Simulation summary

Formula & Symmetry & Method & Remark & Result \\
\hline
I4/mmm In(001)/P4$_2$/mnm MgF$_2$(100) stack & - & r²SCAN+rVV10 & - & minimum atom–atom distance between film and substrate 2.90 Å; interface dipole 0.0957 eV \\
Fm$\bar{3}$m K$_2$Te(110)/P4$_2$/ncm AuBr(001) heterostructure, lattice match 2 & - & r²SCAN+rVV10 with HSE06 band edges & - & VBO (K$_2$Te − AuBr) 0.686 eV; CBO (K$_2$Te − AuBr) 0.964 eV \\
TiAl(101) on top of HfO$_2$(100) (polar orthorhombic hafnia type) & - & r²SCAN+rVV10 & this method failed a lab check: a work of adhesion's change between two substrates & interface separation energy 2.09 J m⁻²; effective work of adhesion min(W$_{sep}$, 2γ_metal) 2.09 J m⁻²; equilibrium wetting angle θ$_{eq}$ 88.8 deg \\
Pnma Mg$_2$SiO$_4$(010)/Pmc2$_1$ ScAlN$_2$(010) [wurtzite (10-10)] heterostructure, lattice match 2 & - & r²SCAN+rVV10 with HSE06 band edges & - & VBO (Mg$_2$SiO$_4$ − ScAlN$_2$) -3.10 eV; CBO (Mg$_2$SiO$_4$ − ScAlN$_2$) -0.525 eV \\
Pnma CaTiO3(010) on R-3m RbLaO2(10-14) & - & r²SCAN+rVV10 & - & work of separation per unit area 2.40 J m⁻²; minimum atom–atom distance between film and substrate 1.91 Å; interface dipole 3.06 eV \\
Fd$\bar{3}$m ZnGa$_2$O$_4$(100)/Fd$\bar{3}$m Ge(110) heterostructure, lattice match 3 & - & r²SCAN+rVV10 with HSE06 band edges & - & VBO (ZnGa$_2$O$_4$ − Ge) -3.59 eV; CBO (ZnGa$_2$O$_4$ − Ge) 0.162 eV \\
TlGaO3 & C2/m & r²SCAN+rVV10 & - & mean atomic volume 13.1 A^3/atom \\
CoNi$_3$(0 0 1) & Pmma, #51 & r2SCAN & - & specific surface energy 2.30 J m⁻² \\
Fm$\bar{3}$m Cu(111) on a Fm$\bar{3}$m Li$_3$Sb(111) substrate & - & r²SCAN+rVV10 with HSE06 band edges & this method failed a lab check: a barrier's change between two metals on one substrate & n-type SBH 0.413 eV; p-type SBH 0.615 eV \\
P4/nmm SnO(001) on Pnma SrHfO3(010) & - & r²SCAN+rVV10 with HSE06 band edges & - & VBO (SnO − SrHfO$_3$) 2.43 eV; CBO (SnO − SrHfO$_3$) -3.07 eV \\
P4$_2$/mnm SnO$_2$(100)/P6$_3$/mmc MoTe$_2$(0001) heterostructure & - & r²SCAN+rVV10 with HSE06 band edges & - & VBO (SnO$_2$ − MoTe$_2$) -3.33 eV; CBO (SnO$_2$ − MoTe$_2$) -1.69 eV \\
F$\bar{4}$3m BN(110)/P6$_3$/mmc InSe(0001) heterostructure & - & r²SCAN+rVV10 with HSE06 band edges & - & VBO (BN − InSe) -2.08 eV; CBO (BN − InSe) 2.59 eV \\